DFT results

Formula  System  Functional  Remark  Result
aqueous reaction Si(NHSiH₃)₂F-NHSiH₃ + F⁻ (Si–N cleavage, SiN_x cluster model)  extra explicit waters: 3, etchant: 1 M, mechanism: associative  DLPNO-CCSD(T)/CBS//B3LYP-D4 plus ωB97M-V/SMD solvation  this method missed its lab check  Gibbs energy of the reactant complex relative to the separated reactants (25 °C) 27.4 kJ/mol; Gibbs energy of the first transition state relative to the separated reactants (Si-O forms and H transfer, 25 °C) 72.9 kJ/mol; Gibbs energy of the first intermediate relative to the separated reactants (adduct, 25 °C) 47.3 kJ/mol; Gibbs energy of the second transition state relative to the separated reactants (2 H transfers, 25 °C) 84.3 kJ/mol; Gibbs energy of the second intermediate relative to the separated reactants (adduct, 25 °C) 38.0 kJ/mol; Gibbs energy of the third transition state relative to the separated reactants (Si-F forms, 25 °C) 89.1 kJ/mol
reaction in which H₂O₂ keeps its own O–O bond while splitting the Ti–O bond of Ti(OH)₃–OSi(OH)₃ (a cluster model of titanium silicate) in water  3 additional explicit water molecules, 1 M etchant, pathway in which the metal first binds the incoming group  ωB97M-V/SMD//B3LYP-D4  this method missed its lab check; includes the metal's uptake of water; the metal may hold too few waters; forms with a further bridge, which can be much lower, were left out  Gibbs energy of the reactant complex relative to the separated reactants (25 °C) 10.7 kJ/mol; Gibbs energy of the first transition state relative to the separated reactants (Ti-O forms, 25 °C) 43.8 kJ/mol; Gibbs energy of the intermediate relative to the separated reactants (with the bond whole and a new group other than water on the metal, 25 °C) 38.5 kJ/mol; Gibbs energy of the second transition state relative to the separated reactants (Ti-O breaks, 25 °C) 44.3 kJ/mol; Gibbs energy of the product complex relative to the separated reactants (25 °C) 2.5 kJ/mol
the aqueous cleavage of the Si-Ge bond of Si(GeH3)F2-GeH3 (a cluster model of SiGe) by HF2⁻  3 further explicit waters, etchant at 1 mol/L, associative path  r2SCAN-D4/SMD//B3LYP-D4  this method missed its lab check  Gibbs energy of the reactant complex relative to the separated reactants (25 °C) 22.7 kJ/mol; Gibbs energy of the first intermediate relative to the separated reactants (adduct, 25 °C) -0.6 kJ/mol; Gibbs energy of the second transition state relative to the separated reactants (Si-F forms and H transfer, 25 °C) 28.0 kJ/mol; Gibbs energy of the second intermediate relative to the separated reactants (adduct, 25 °C) 2.5 kJ/mol; Gibbs energy of the third transition state relative to the separated reactants (Si-Ge breaks, 25 °C) 30.3 kJ/mol; Gibbs energy of the third intermediate relative to the separated reactants (with the bond broken and a new group on the center, 25 °C) -7.9 kJ/mol
aqueous cleavage of the B-O bond of B(OH)2-OSi(OH)3 (a cluster model of borosilicate glass) by HF with H3PO4  microsolvated by 3 additional H2O, c(preassociated etchant) = 1 mol/L, associative path  r2SCAN-D4/SMD//B3LYP-D4  this method missed its lab check  Gibbs energy of the reactant complex relative to the separated reactants (25 °C) 13.3 kJ/mol; Gibbs energy of the first transition state relative to the separated reactants (B-F forms, 25 °C) 30.0 kJ/mol; Gibbs energy of the first intermediate relative to the separated reactants (adduct, 25 °C) 6.2 kJ/mol; Gibbs energy of the second transition state relative to the separated reactants (H transfer, 25 °C) 14.8 kJ/mol; Gibbs energy of the second intermediate relative to the separated reactants (adduct, 25 °C) 19.7 kJ/mol; Gibbs energy of the third transition state relative to the separated reactants (B-O breaks, 25 °C) 40.0 kJ/mol
Mo–O bond cleavage in MoO₂(OH)-OMoO₂OH (MoO₃ cluster model) by acetic acid in aqueous solution  3 additional explicit water molecules, 1 M etchant, pathway in which the metal first binds the incoming group  ωB97M-V/C-PCM//B3LYP-D4  this method missed its lab check; includes the metal's uptake of water; the metal may hold too few waters; forms with a further bridge, which can be much lower, were left out  Gibbs energy of the reactant complex relative to the separated reactants (25 °C) 27.5 kJ/mol; Gibbs energy of the first intermediate relative to the separated reactants (with the bond whole and a new group other than water on the metal, 25 °C) -29.3 kJ/mol; Gibbs energy of the second transition state relative to the separated reactants (Mo-O forms, 25 °C) 31.6 kJ/mol; Gibbs energy of the second intermediate relative to the separated reactants (with the bond whole and a new group other than water on the metal, 25 °C) -5.3 kJ/mol; Gibbs energy of the third transition state relative to the separated reactants (H transfer, 25 °C) 6.4 kJ/mol; Gibbs energy of the third intermediate relative to the separated reactants (with the bond whole and a new group other than water on the metal, 25 °C) 10.7 kJ/mol
cleavage of the Ge-H bond in GeH(GeH₃)₂-H (Ge cluster model) by aqueous OH⁻  4 additional explicit water molecules, 1 M etchant, direct pathway without adduct formation  PBE0-D3(BJ)/SMD//B3LYP-D4  this method missed its lab check  Gibbs energy of the reactant complex relative to the separated reactants (25 °C) 28.4 kJ/mol; Gibbs energy of the intermediate relative to the separated reactants (with the bond broken and a new group on the center, 25 °C) 110.2 kJ/mol; Gibbs energy of the second transition state relative to the separated reactants (H transfer, 25 °C) 113.2 kJ/mol; Gibbs energy of the product complex relative to the separated reactants (25 °C) 24.2 kJ/mol
Ga–P hydrolysis (cluster: GaCl₂(H₂O)-PH₂, model for: GaP, reagent and solvent: water)  hydrolysis in pure H₂O, 3 explicit waters in addition to the reactants  r2SCAN-D4/SMD//B3LYP-D4  this method missed its lab check; includes the metal's uptake of water; the metal may hold too few waters  Gibbs energy of the reactant complex relative to the separated reactants (25 °C) -11.8 kJ/mol; Gibbs energy of the first transition state relative to the separated reactants (H transfer, 25 °C) 33.8 kJ/mol; Gibbs energy of the intermediate relative to the separated reactants (with the bond whole and no new group other than water on the metal, 25 °C) 6.0 kJ/mol; Gibbs energy of the product complex relative to the separated reactants (25 °C) -13.6 kJ/mol
Si–O bond-breaking reaction of the OH⁻ anion with the silylated oxide or low-κ film model cluster SiF₃-OSi(CH₃)₃ in water  extra explicit waters: 3, etchant: 1 M, mechanism: associative  ωB97M-V/C-PCM//B3LYP-D4  this method missed its lab check  Gibbs energy of the reactant complex relative to the separated reactants (25 °C) 43.9 kJ/mol; Gibbs energy of the first intermediate relative to the separated reactants (adduct, 25 °C) -62.6 kJ/mol; Gibbs energy of the second transition state relative to the separated reactants (Si-O forms, 25 °C) -26.1 kJ/mol; Gibbs energy of the second intermediate relative to the separated reactants (adduct, 25 °C) -32.9 kJ/mol; Gibbs energy of the third transition state relative to the separated reactants (2 H transfers, 25 °C) 7.6 kJ/mol; Gibbs energy of the third intermediate relative to the separated reactants (adduct, 25 °C) -17.4 kJ/mol
the aqueous cleavage of the Ge-Si bond of Ge(SiH3)(OH)2-SiH3 (a cluster model of SiGe) by F⁻  4 further explicit waters, etchant at 1 mol/L, associative path  ωB97M-V/C-PCM//B3LYP-D4  this method missed its lab check  Gibbs energy of the reactant complex relative to the separated reactants (25 °C) 12.9 kJ/mol; Gibbs energy of the first transition state relative to the separated reactants (Ge-F forms, 25 °C) 31.8 kJ/mol; Gibbs energy of the first intermediate relative to the separated reactants (adduct, 25 °C) 20.8 kJ/mol; Gibbs energy of the second transition state relative to the separated reactants (Ge-Si breaks, 25 °C) 107.4 kJ/mol; Gibbs energy of the second intermediate relative to the separated reactants (with the bond broken and a new group on the center, 25 °C) 104.8 kJ/mol; Gibbs energy of the third transition state relative to the separated reactants (2 H transfers, 25 °C) 120.0 kJ/mol
water-induced Si–O bond rupture facilitated by aqueous HF in the organosilicate low-k model compound Si(OSiH₃)₂(CH₃)-OSiH₃  3 additional explicit water molecules, 1 M etchant, direct pathway without adduct formation  PBE0-D3(BJ)/SMD//B3LYP-D4  this method missed its lab check  Gibbs energy of the reactant complex relative to the separated reactants (25 °C) 30.8 kJ/mol; Gibbs energy of the transition state relative to the separated reactants (Si-O forms, Si-O breaks and 5 H transfers, 25 °C) 103.3 kJ/mol; Gibbs energy of the product complex relative to the separated reactants (25 °C) 34.4 kJ/mol
aqueous-phase reaction of HF₂⁻ with SiH(OH)₂-SiH₃ (Si cluster model) that breaks the Si-Si bond  extra explicit waters: 3, etchant: 1 M, mechanism: associative  PBE0-D3(BJ)/SMD//B3LYP-D4  this method missed its lab check  Gibbs energy of the reactant complex relative to the separated reactants (25 °C) 6.7 kJ/mol; Gibbs energy of the first transition state relative to the separated reactants (Si-F forms, 25 °C) 51.2 kJ/mol; Gibbs energy of the first intermediate relative to the separated reactants (adduct, 25 °C) 32.0 kJ/mol; Gibbs energy of the second transition state relative to the separated reactants (Si-Si breaks, 25 °C) 57.7 kJ/mol; Gibbs energy of the second intermediate relative to the separated reactants (with the bond broken and a new group on the center, 25 °C) 29.8 kJ/mol; Gibbs energy of the third transition state relative to the separated reactants (H transfer, 25 °C) 34.2 kJ/mol
Si-H bond oxidation by Br₂ in aqueous solution (Si cluster model SiH(SiH₃)₂-H)  concerted oxidation with 3 additional explicit waters, etchant concentration 1 mol L⁻¹  PBE0-D3(BJ)/SMD//B3LYP-D4  this method missed its lab check  Gibbs energy of the reactant complex relative to the separated reactants (25 °C) 25.0 kJ/mol; Gibbs energy of the product complex relative to the separated reactants (25 °C) -222.6 kJ/mol
the aqueous cleavage of the Zr-N bond of Zr(OH)3-NHZr(OH)3 (a cluster model of the oxidised surface of a nitride of Zr) by H3PO4  3 further explicit waters, etchant at 1 mol/L, a path on which the metal first binds the new group  ωB97M-V/SMD//B3LYP-D4  this method missed its lab check; includes the metal's uptake of water; the metal may hold too few waters; forms with a further bridge, which can be much lower, were left out  Gibbs energy of the reactant complex relative to the separated reactants (25 °C) -155.8 kJ/mol; Gibbs energy of the first transition state relative to the separated reactants (Zr-O forms, 25 °C) -154.1 kJ/mol; Gibbs energy of the intermediate relative to the separated reactants (with the bond whole and a new group other than water on the metal, 25 °C) -193.7 kJ/mol; Gibbs energy of the product complex relative to the separated reactants (25 °C) -228.2 kJ/mol
aqueous reaction of H₃PO₄ with SiF₃–N(SiH₃)₂ (a molecular model of silicon nitride) to cleave the Si–N linkage  extra explicit waters: 3, etchant: 1 M, mechanism: associative  LC-ωPBE-D3(BJ)/SMD//B3LYP-D4  this method missed its lab check  Gibbs energy of the reactant complex relative to the separated reactants (25 °C) 29.8 kJ/mol; Gibbs energy of the first transition state relative to the separated reactants (Si-O forms, 25 °C) 30.0 kJ/mol; Gibbs energy of the first intermediate relative to the separated reactants (adduct, 25 °C) 9.8 kJ/mol; Gibbs energy of the second transition state relative to the separated reactants (H transfer, 25 °C) 36.0 kJ/mol; Gibbs energy of the second intermediate relative to the separated reactants (adduct, 25 °C) 10.5 kJ/mol; Gibbs energy of the third transition state relative to the separated reactants (Si-N breaks, 25 °C) 31.0 kJ/mol
H₃O⁺-promoted hydrolysis of the Si–F bond of Si(OH)₃-F in aqueous acid  extra explicit waters: 3, etchant: 1 M, mechanism: associative  PBE0-D3(BJ)/SMD//B3LYP-D4  this method missed its lab check; probably too high, as the hydronium must stay beside the bond  Gibbs energy of the reactant complex relative to the separated reactants (25 °C) 22.8 kJ/mol; Gibbs energy of the first transition state relative to the separated reactants (Si-O forms, 25 °C) 63.4 kJ/mol; Gibbs energy of the intermediate relative to the separated reactants (adduct, 25 °C) 60.9 kJ/mol; Gibbs energy of the second transition state relative to the separated reactants (Si-F breaks and 2 H transfers, 25 °C) 96.8 kJ/mol; Gibbs energy of the product complex relative to the separated reactants (25 °C) 53.2 kJ/mol
aqueous-phase Hf–O bond breaking by the HF₂⁻ anion in hafnium silicate modeled by the HfF₃-OSi(OH)₃ cluster  3 additional explicit water molecules, 1 M etchant, pathway in which the metal first binds the incoming group  ωB97M-V/SMD//B3LYP-D4  this method missed its lab check; includes the metal's uptake of water; the metal may hold too few waters; forms with a further bridge, which can be much lower, were left out  Gibbs energy of the reactant complex relative to the separated reactants (25 °C) -101.0 kJ/mol; Gibbs energy of the first transition state relative to the separated reactants (Hf-F forms, 25 °C) -63.2 kJ/mol; Gibbs energy of the first intermediate relative to the separated reactants (with the bond whole and a new group other than water on the metal, 25 °C) -118.0 kJ/mol; Gibbs energy of the second transition state relative to the separated reactants (H transfer, 25 °C) -106.8 kJ/mol; Gibbs energy of the second intermediate relative to the separated reactants (with the bond whole and a new group other than water on the metal, 25 °C) -107.1 kJ/mol; Gibbs energy of the third transition state relative to the separated reactants (Hf-O breaks, 25 °C) -77.8 kJ/mol
aqueous cleavage of the Si-O bond of Si(CH=CH2)(OH)2-OSiH3 (a cluster model of a low-k film or a silane's monolayer) by HF with H3O⁺  microsolvated by 3 additional H2O, c(preassociated etchant) = 1 mol/L, associative path  PBE0-D3(BJ)/SMD//B3LYP-D4  this method missed its lab check  Gibbs energy of the reactant complex relative to the separated reactants (25 °C) 15.3 kJ/mol; Gibbs energy of the first transition state relative to the separated reactants (Si-F forms and H transfer, 25 °C) 66.7 kJ/mol; Gibbs energy of the first intermediate relative to the separated reactants (adduct, 25 °C) 48.6 kJ/mol; Gibbs energy of the second transition state relative to the separated reactants (H transfer, 25 °C) 49.4 kJ/mol; Gibbs energy of the second intermediate relative to the separated reactants (adduct, 25 °C) 44.6 kJ/mol; Gibbs energy of the product complex relative to the separated reactants (25 °C) 10.9 kJ/mol
Y-O bond breaking by F⁻(aq) in Y₂O₃ modeled as an Y(OH)F(H₂O)-OY(OH)₂(H₂O) cluster  3 additional explicit water molecules, 1 M etchant, pathway in which the metal first binds the incoming group  LC-ωPBE-D3(BJ)/SMD//B3LYP-D4  this method missed its lab check; includes the metal's uptake of water; the metal may hold too few waters; forms with a further bridge, which can be much lower, were left out  Gibbs energy of the reactant complex relative to the separated reactants (25 °C) -25.3 kJ/mol; Gibbs energy of the first transition state relative to the separated reactants (Y-F forms, 25 °C) -11.6 kJ/mol; Gibbs energy of the intermediate relative to the separated reactants (with the bond whole and a new group other than water on the metal, 25 °C) -66.9 kJ/mol; Gibbs energy of the second transition state relative to the separated reactants (Y-O breaks, 25 °C) -26.1 kJ/mol; Gibbs energy of the product complex relative to the separated reactants (25 °C) -30.3 kJ/mol
cleavage of the Si-N bond in Si(OH)₃-NH₂ (Si3N4 cluster model) by aqueous HF in the presence of HCl  microsolvated by 3 additional H2O, c(preassociated etchant) = 1 mol/L, associative path  r2SCAN-D4/SMD//B3LYP-D4  this method missed its lab check  Gibbs energy of the reactant complex relative to the separated reactants (25 °C) -29.8 kJ/mol; Gibbs energy of the first transition state relative to the separated reactants (Si-F forms and H transfer, 25 °C) -18.3 kJ/mol; Gibbs energy of the intermediate relative to the separated reactants (adduct, 25 °C) -57.6 kJ/mol; Gibbs energy of the second transition state relative to the separated reactants (Si-N breaks, 25 °C) -40.0 kJ/mol; Gibbs energy of the product complex relative to the separated reactants (25 °C) -114.1 kJ/mol
acid hydrolysis of the Si–Ge bond in the SiGe cluster model Si(GeH₃)(OH)₂-GeH₃ by aqueous H₃O⁺  3 additional explicit water molecules, 1 M etchant, direct pathway without adduct formation  ωB97M-V/SMD//B3LYP-D4  this method missed its lab check; probably too high, as the hydronium must stay beside the bond  Gibbs energy of the reactant complex relative to the separated reactants (25 °C) 32.1 kJ/mol; Gibbs energy of the first transition state relative to the separated reactants (Si-O forms, Si-Ge breaks and H transfer, 25 °C) 123.9 kJ/mol; Gibbs energy of the intermediate relative to the separated reactants (with the bond broken and a new group on the center, 25 °C) 109.8 kJ/mol; Gibbs energy of the product complex relative to the separated reactants (25 °C) -48.8 kJ/mol
Si–Si bond breaking by HF attack on Si(OH)₃-SiH₃ in water (cluster model for Si)  1 further explicit water, etchant at 1 mol/L, associative path  DLPNO-CCSD(T)/CBS//B3LYP-D4 plus ωB97M-V/SMD solvation  this method missed its lab check  Gibbs energy of the reactant complex relative to the separated reactants (25 °C) 21.6 kJ/mol; Gibbs energy of the first transition state relative to the separated reactants (Si-F forms and 2 H transfers, 25 °C) 86.5 kJ/mol; Gibbs energy of the intermediate relative to the separated reactants (adduct, 25 °C) 20.5 kJ/mol; Gibbs energy of the second transition state relative to the separated reactants (Si-Si breaks and H transfer, 25 °C) 106.2 kJ/mol; Gibbs energy of the product complex relative to the separated reactants (25 °C) -114.5 kJ/mol
H2NCH2CH2NH2-assisted aqueous reaction Si(NHSiH₃)₂F-NHSiH₃ + H2O (Si–N cleavage, silicon nitride cluster model)  extra explicit waters: 3, etchant: 1 M, mechanism: associative  LC-ωPBE-D3(BJ)/SMD//B3LYP-D4  this method missed its lab check  Gibbs energy of the reactant complex relative to the separated reactants (25 °C) 27.4 kJ/mol; Gibbs energy of the first transition state relative to the separated reactants (Si-O forms, 25 °C) 49.4 kJ/mol; Gibbs energy of the first intermediate relative to the separated reactants (adduct, 25 °C) 28.7 kJ/mol; Gibbs energy of the second intermediate relative to the separated reactants (adduct, 25 °C) 6.5 kJ/mol; Gibbs energy of the third transition state relative to the separated reactants (H transfer, 25 °C) 25.7 kJ/mol; Gibbs energy of the third intermediate relative to the separated reactants (adduct, 25 °C) 11.1 kJ/mol
the aqueous cleavage of the Si-O bond of Si(CH2SiH3)(OH)2-OSiH3 (a cluster model of a low-k film or a silane's monolayer) by H3PO4  3 further explicit waters, etchant at 1 mol/L, associative path  PBE0-D3(BJ)/SMD//B3LYP-D4  this method missed its lab check  Gibbs energy of the reactant complex relative to the separated reactants (25 °C) 8.5 kJ/mol; Gibbs energy of the first transition state relative to the separated reactants (Si-O forms, 25 °C) 61.1 kJ/mol; Gibbs energy of the first intermediate relative to the separated reactants (adduct, 25 °C) 56.4 kJ/mol; Gibbs energy of the second transition state relative to the separated reactants (H transfer, 25 °C) 62.7 kJ/mol; Gibbs energy of the second intermediate relative to the separated reactants (adduct, 25 °C) 62.8 kJ/mol; Gibbs energy of the third transition state relative to the separated reactants (Si-O breaks and 2 H transfers, 25 °C) 78.4 kJ/mol
the aqueous oxidation of the Si-As bond of SiH2(OH)-AsH2 (a cluster model of arsenic-doped silicon) by peracetic acid  3 further explicit waters, etchant at 1 mol/L, multistep oxidation  LC-ωPBE-D3(BJ)/SMD//B3LYP-D4  this method missed its lab check  Gibbs energy of the reactant complex relative to the separated reactants (25 °C) 17.2 kJ/mol; Gibbs energy of the first transition state relative to the separated reactants (As-O forms and O-O breaks, 25 °C) 110.7 kJ/mol; Gibbs energy of the first intermediate relative to the separated reactants (with the bond whole after the oxidant has split, 25 °C) -252.2 kJ/mol; Gibbs energy of the second transition state relative to the separated reactants (Si-O forms, 25 °C) -234.0 kJ/mol; Gibbs energy of the second intermediate relative to the separated reactants (adduct after the oxidant has split, 25 °C) -262.8 kJ/mol; Gibbs energy of the third transition state relative to the separated reactants (Si-As breaks, 25 °C) -239.3 kJ/mol